crystal	space group	system	functional	remark	result
Pd	No. 225	interstitial hydrogen atom (H_i), other low-energy H position, CN = 6 (Pd), 1.96 Å to the nearest regular Pd lattice site	r²SCAN	run without spin, though r2SCAN would give the crystal moments; rough, from a coarse k-mesh	V_rel 2.5 Å³
Si₂Ge≡Ge• centre near the SiO2/relaxed Si0.5Ge0.5(001) interface	-	0.9 Å into the Si0.5Ge0.5 from interface 1, total charge 0, reaction: Ge• + H2 → Ge-H + H	r2SCAN + harmonic transition-state theory	one path at one site in one model; the released atom ends up bonded, not free; only H's modes are counted; no tunnelling; the same calculation in HSE06 missed its lab check	factor by which the forward reaction is faster with hydrogen than with deuterium at 125 °C 4.6; factor by which the forward reaction is faster with hydrogen than with deuterium at 400 °C 2.8; deuterium kinetic isotope effect (k_H/k_D) for the backward reaction at 125 °C 4.2; deuterium kinetic isotope effect (k_H/k_D) for the backward reaction at 400 °C 2.3
monoclinic HfO2	-	hafnium vacancy defect (Vac_Hf), total magnetic moment 1 μB for q = -1 and 0 μB for q = -2, metastable configuration at q = -2	r2SCAN + one-dimensional multiphonon theory with HSE06 coupling	one charge is never the lowest (negative U); one vibration describes it poorly; the host also self-traps holes; from an extrapolated curve; near or past the s-wave limit, so it only shows fast capture; such values missed their lab check badly, and real capture can be far faster	hole capture cross section by direct multiphonon emission at 300 K for the defect in charge state -2 2.1e-13 cm²
low-cristobalite SiO2(101) carrying 4.9 single (non-geminal) silanols per nm²	-	reaction aniline → NHPh* + H* (by N-H scission, opening one of the surface's Si-O bonds), 1.63 nm² surface unit cell, gas-phase pressure of 10 Pa	transition-state theory on optB88-vdW//r2SCAN+rVV10	r2SCAN+rVV10 missed its lab check on sticking probabilities; with estimated vibrations	log10 of the first-order rate constant for reaction of the adsorbed species, in s⁻¹, at 250 °C -7.4